Calculated properties

formula & system & theory & remark & result \\
\hline
Pt(CH2CHCH)* → Pt* + CH2CHCH* on the Si-terminated PtSi(011) surface (b < a < c) & - & RPBE//rev-vdW-DF2 & - & activation barrier from the adsorbed reactant 0.16 eV \\
reaction TaF* → Ta* + F* on N-terminated ε-TaN(10-11) & - & rev-vdW-DF2 & this method missed its lab check & activation barrier from the adsorbed reactant 1.32 eV \\
SiBr2CH3* dissociation to SiBrCH3* + Br* at the (110) surface of molybdenum & - & r2SCAN+rVV10//rev-vdW-DF2 & the same calculation in rev-vdW-DF2 missed its lab check; a reactant or product has no intact minimum; further bonds break past the saddle & activation barrier from the adsorbed reactant 0.13 eV \\
elementary step Si2H6_ad → 2 SiH3_ad on Si-terminated NiSi2(111) & - & rev-vdW-DF2 & this method missed its lab check; a lower path, on which other bonds change too, may exist & activation barrier from the adsorbed reactant 0.83 eV; energy of the transition state relative to the gas-phase reactant 0.47 eV \\
bond-breaking step that turns adsorbed CHNH into adsorbed CNH plus hydrogen adatom on Co/Si-terminated CoSi2(110) & - & rev-vdW-DF2 & this method missed its lab check & activation barrier from the adsorbed reactant 1.32 eV \\
the reaction AlHCl* → AlCl* + H* on Al/Co-terminated CoAl(110) & - & r2SCAN+rVV10//rev-vdW-DF2 & the same calculation in rev-vdW-DF2 missed its lab check; the slab's lower magnetic state isn't used & activation barrier from the adsorbed reactant 0.02 eV \\
CCH2CH2CH(O)CHC* dissociation to CCH2CHCH(O)CHC* + H* at the (0001) surface of ruthenium & - & r2SCAN+rVV10//rev-vdW-DF2 & the same calculation in rev-vdW-DF2 missed its lab check & activation barrier from the adsorbed reactant 1.17 eV \\
scission of surface-bound CHOH into surface-bound CH and OH on the Al/Ni termination of NiAl(110) & - & RPBE//rev-vdW-DF2 & - & activation barrier from the adsorbed reactant 0.20 eV \\
bond-breaking step that turns adsorbed ScHI2 into adsorbed ScI2 plus hydrogen adatom on Al/Sc-terminated Al3Sc(111) & - & RPBE//rev-vdW-DF2 & - & activation barrier from the adsorbed reactant 0.13 eV \\
the reaction Rh(acac)(CO)* → Rh(CO)* + acac* on Al/Rh-terminated RhAl(110) & acac: acetylacetonate & r2SCAN+rVV10//rev-vdW-DF2 & the same calculation in rev-vdW-DF2 missed its lab check & activation barrier from the adsorbed reactant 0.84 eV \\
the reaction Ni(CH3N(CH2)CH2CH2N(CH3)CH3)* → Ni* + CH3N(CH2)CH2CH2N(CH3)CH3* on Ni/Si-terminated NiSi(111) & - & rev-vdW-DF2 & this method missed its lab check; the surface itself rearranges & activation barrier from the adsorbed reactant 0.84 eV \\
AlH2(N(CH3)3)(ads) → AlH(N(CH3)3)(ads) + H(ads) on Rh(111) & - & optB88-vdW//rev-vdW-DF2 & the same calculation in rev-vdW-DF2 missed its lab check & activation barrier from the adsorbed reactant 0.06 eV \\
reaction cyclo[CH(SiH3)CHCHCHCH]* → cyclo[CH(SiH2)CHCHCHCH]* + H* on Si-terminated TiSi(210) (axes b < c < a) & - & RPBE//rev-vdW-DF2 & - & activation barrier from the adsorbed reactant 0.37 eV; energy of the transition state relative to the gas-phase reactant 0.03 eV \\
reaction Ta((CH3)3CN)* → Ta(CH3C(CH2)(CH3)N)* + H* on Al-terminated Al3Ta(110) & - & optB88-vdW//rev-vdW-DF2 & the same calculation in rev-vdW-DF2 missed its lab check; the barrier may be too low, as DFT didn't follow the whole path & activation barrier from the adsorbed reactant 0.96 eV \\
decomposition of adsorbed SiBrI2 to adsorbed SiI2 and adsorbed Br on the silicon-terminated (10-11) face of hexagonal MoSi2 & - & RPBE//rev-vdW-DF2 & the surface itself rearranges & activation barrier from the adsorbed reactant 0.30 eV \\
bond-breaking step that turns adsorbed C2H5 into adsorbed CH3CH plus hydrogen adatom on Al/Ir-terminated IrAl(110) & - & RPBE//rev-vdW-DF2 & - & activation barrier from the adsorbed reactant 0.54 eV \\
CCHCHCHC* dissociation into CHCHCHC* and C* on the Al-terminated γ-TiAl(110) surface & - & r2SCAN+rVV10//rev-vdW-DF2 & the same calculation in rev-vdW-DF2 missed its lab check; the slab's lower magnetic state isn't used & activation barrier from the adsorbed reactant 1.72 eV \\
AlHCl2* dissociation to AlCl2* + H* at the (111) surface of copper & - & optB88-vdW//rev-vdW-DF2 & the same calculation in rev-vdW-DF2 missed its lab check & activation barrier from the adsorbed reactant 0.06 eV; energy of the transition state relative to the gas-phase reactant -1.35 eV \\
reaction SiH3SiHSiH3* → SiH3SiH* + SiH3* on Si/Ti-terminated C54-TiSi2(131) (axes a < b < c) & - & r2SCAN+rVV10//rev-vdW-DF2 & the same calculation in rev-vdW-DF2 missed its lab check; the saddle has no imaginary mode on a rigid slab; the barrier may be too low, as DFT didn't follow the whole path & activation barrier from the adsorbed reactant 0.05 eV \\
(CH3)3CNH* dissociation to (CH3)3CN* + H* at the (110) surface of tungsten & - & r2SCAN+rVV10//rev-vdW-DF2 & the same calculation in rev-vdW-DF2 missed its lab check & activation barrier from the adsorbed reactant 0.25 eV \\
SiF2I* -> SiFI* + F* on RhSi(011) with the MnP structure, Si-terminated, in the b < a < c setting & - & r2SCAN+rVV10//rev-vdW-DF2 & the same calculation in rev-vdW-DF2 missed its lab check & activation barrier from the adsorbed reactant 0.32 eV \\
the reaction Co(iPr-amd)* → Co(CH3CH(CH2)NC(CH3)NCH(CH3)CH3)* + H* on Co(0001) & iPr-amd: N,N'-diisopropylacetamidinate & RPBE//rev-vdW-DF2 & - & activation barrier from the adsorbed reactant 1.21 eV \\
the reaction (MeCp)* → cyclo[C(CH2)CHCHCHCH]* + H* on Ir(211) & - & rev-vdW-DF2 & this method missed its lab check & activation barrier from the adsorbed reactant 0.65 eV \\
surface step cyclo[CH(SiCl2)CHCHCHCH]* → (Cp)* + SiCl2* on the Ru/Si-terminated CsCl-type RuSi(110) surface & - & rev-vdW-DF2 & this method missed its lab check & activation barrier from the adsorbed reactant 0.98 eV \\